Computed values

Q: What does r²SCAN give for Zr5Si3 on AlN(000-1)?
A: The interfacial energy per unit area (γ_int) is 2.13 J/m2.

Task: estimate the r²SCAN result for Pt in contact with a-HfO₂ (remark: a learned potential made the glass).
Answer: work function Φ of the detached electrode 5.377 eV and unrelaxed interfacial separation energy per unit area 1.492 J/m2

Q: What does r2SCAN+rVV10 give for the SrAu₂O₄(110) (I4₁/a)/ZrMo₂O₈(001) (C2/c) interface?
A: The work of separation W_sep is 1.50 J/m2, the shortest nearest-neighbor distance across the interface is 1.84 Å and the interfacial dipole shift is -1.06 eV.

Task: estimate the r2SCAN with HSE06 band edges result for the GdSi₂/Si(100) interface (remark: 4f levels left out).
Answer: n-type barrier height 0.43 eV and p-type barrier height 0.69 eV
Measurements on GdSi2 on Si find a Schottky barrier for electrons of 0.37 eV (n-type Si, not corrected for image force, I-V) and a Schottky barrier for holes of 0.71 eV (p-type).

Task: estimate the r2SCAN+rVV10 result for Cmc21 MoP2(010) on Cmcm BaCu4S3(010).
Answer: shortest nearest-neighbor distance across the interface 3.19 Å and interfacial dipole shift 2.12 eV

Task: estimate the dielectric-dependent PBE0 result for GaN with an a-Zr₀.₆La₀.₄O₁.₁N₀.₄₇ overlayer (remark: a learned potential made the glass).
Answer: computed insulator bandgap Eg 4.008 eV

Task: estimate the HSE06 result for the interface between the Si₀.₅Ge₀.₅ film and the Si(110) substrate (remark: the alloy is an ordered stand-in).
Answer: barrier height for holes going from Si₀.₅Ge₀.₅ to Si 0.43 eV and barrier height for electrons going from Si to Si₀.₅Ge₀.₅ -0.05 eV

Task: estimate the r2SCAN+rVV10 result for the LaSn₃(110) (Pm3̄m)/AlTaO₄(010) (Pbcn) interface.
Answer: shortest nearest-neighbor distance across the interface 2.48 Å and interfacial dipole shift -0.09 eV

Task: estimate the r²SCAN result for the YIn/N-terminated diamond(100) interface.
Answer: interfacial energy per unit area (γ_int) 0.18 J/m2

Q: What does r2SCAN+rVV10 give for the Ta₂AlC(0001) (P6₃/mmc)/In₂S₃(001) (I4₁/amd) interface?
A: The shortest nearest-neighbor distance across the interface is 2.48 Å and the interfacial dipole shift is 0.23 eV.

Q: What does r2SCAN+rVV10 with HSE06 band edges give for the ZnSiAs₂(100) (I4̄2d)/ZnGeAs₂(100) (I4̄2d) heterojunction, coincidence cell 3 (remark: not checked against measurements)?
A: The barrier height for holes going from ZnSiAs₂ to ZnGeAs₂ is -0.27 eV and the barrier height for electrons going from ZnGeAs₂ to ZnSiAs₂ is 0.41 eV.

Task: estimate the dielectric-dependent PBE0 result for SiGe with an a-Tm₂O₃ overlayer (remark: a learned potential made the glass; this method failed its lab check; 4f levels left out).
Answer: computed insulator bandgap Eg 5.657 eV

Task: estimate the r2SCAN+rVV10 result for the SiGe(110) (F4̄3m)/SrTiO₃(110) (Pm3̄m) interface.
Answer: work of separation W_sep 1.80 J/m2, shortest nearest-neighbor distance across the interface 1.71 Å and interfacial dipole shift 1.21 eV

Q: What does r2SCAN+rVV10 with HSE06 band edges give for single-layer SnSe on a Ru(0001) electrode (remark: the sheet didn't stay whole; this method failed a lab check: a barrier's change between two contacts, against spectra)?
A: The n-type barrier height is 0.653 eV and the p-type barrier height is 0.892 eV.

Q: What does r2SCAN+rVV10 give for bilayer CuI (remark: this method failed a lab check: normal stiffness)?
A: The out-of-plane interlayer force constant per unit area is 44.9 GPa/nm.

Task: estimate the HSE06 with r2SCAN's spin-orbit shift result for HfNI on WTeS.
Answer: computed band gap of WTeS 1.649 eV and computed band gap of HfNI 1.367 eV

Task: estimate the r2SCAN+rVV10 result for P63/mmc Hf(10-10) on C2/c LiTa3O8(010).
Answer: shortest nearest-neighbor distance across the interface 2.11 Å and interfacial dipole shift -0.39 eV

Q: What does r2SCAN with HSE06 band edges give for Y2In on AlAs(001) (remark: this method failed its lab check)?
A: The n-type barrier height is 0.48 eV and the p-type barrier height is 1.52 eV.

Q: What does r2SCAN+rVV10 give for the Hf(101̄1) (P6₃/mmc)/MgO(100) (Fm3̄m) interface?
A: The shortest nearest-neighbor distance across the interface is 2.23 Å and the interfacial dipole shift is 2.43 eV.

Task: estimate the r2SCAN+rVV10 result for I4/mmm Ca4As2O(001) on P63/mmc BN(0001).
Answer: work of separation W_sep 0.34 J/m2, shortest nearest-neighbor distance across the interface 3.09 Å and interfacial dipole shift 0.61 eV

Task: estimate the r2SCAN+rVV10 result for the ZnSnF₆(011̄2) (R3̄)/GeO₂(101̄0) (P3₁21) interface.
Answer: shortest nearest-neighbor distance across the interface 1.75 Å

Task: estimate the r2SCAN+rVV10 with HSE06 band edges result for the NbSb₂(001) (C2/m)/Zr₃GeO₈(001) (I4̄2m) interface (remark: this method failed a lab check: a barrier's change between two metals on one substrate).
Answer: n-type barrier height 1.24 eV and p-type barrier height 4.48 eV

Task: estimate the r2SCAN+rVV10 result for the Co(110) (Fm3̄m)/SrAs(101̄0) (P6̄2m) interface.
Answer: shortest nearest-neighbor distance across the interface 2.40 Å and interfacial dipole shift 1.94 eV

Q: What does r2SCAN+rVV10 give for Fm-3m Ac(111) on C2/c ZnSiO3(110)?
A: The shortest nearest-neighbor distance across the interface is 2.53 Å and the interfacial dipole shift is -1.88 eV.

Task: estimate the r2SCAN with HSE06 band edges result for crystalline Mo₃HfC₄ in contact with a-HfO₂, with 2 O/nm² at the interface (remark: a learned potential made the glass; doubtful).
Answer: p-type barrier height 3.935 eV

Q: What does HSE06+SOC give for the junction between In₀.₀₆₂₅Al₀.₉₃₇₅As₀.₂₅P₀.₇₅ and AlAs, pseudomorphic on GaAs(110)?
A: The barrier height for electrons going from In₀.₀₆₂₅Al₀.₉₃₇₅As₀.₂₅P₀.₇₅ to AlAs is 0.174 eV, the barrier height for holes going from In₀.₀₆₂₅Al₀.₉₃₇₅As₀.₂₅P₀.₇₅ to AlAs is -0.224 eV, the computed band gap of In₀.₀₆₂₅Al₀.₉₃₇₅As₀.₂₅P₀.₇₅ is 2.019 eV and the computed band gap of AlAs is 1.969 eV.

Q: What does dielectric-dependent PBE0 give for GaN with an a-Tb₀.₈La₀.₂O₁.₅ overlayer (remark: a learned potential made the glass; 4f levels left out)?
A: The computed insulator bandgap Eg is 5.330 eV.

Task: estimate the r2SCAN+rVV10 result for the interface between Au(111) and TaSi₂(101̄1).
Answer: work of separation W_sep 2.81 J/m2, work of adhesion (limited to the metal's work of cohesion) 2.45 J/m2, contact angle 0 degrees and interfacial separation 1.65 Å

Task: estimate the r²SCAN result for the CuS₂/InAs(110) interface.
Answer: interfacial energy per unit area (γ_int) 0.01 J/m2

Task: estimate the r2SCAN+rVV10 with HSE06 band edges result for the Pb₂ZrTiO₆(110) (I4mm) [perovskite (100)]/PtP₂(100) (Pa3̄) heterojunction.
Answer: barrier height for holes going from Pb₂ZrTiO₆ to PtP₂ -1.90 eV

Q: What does r²SCAN give for crystalline OsZn in contact with a-HfSiO₄ (remark: a learned potential made the glass; this method failed its lab check)?
A: The effective metal work function is 4.933 eV.

Task: estimate the r2SCAN+rVV10 result for Pbca HfO2(010) on Im-3m Mo(100) (remark: this method missed its lab check).
Answer: film's through-thickness static dielectric constant κ 22.6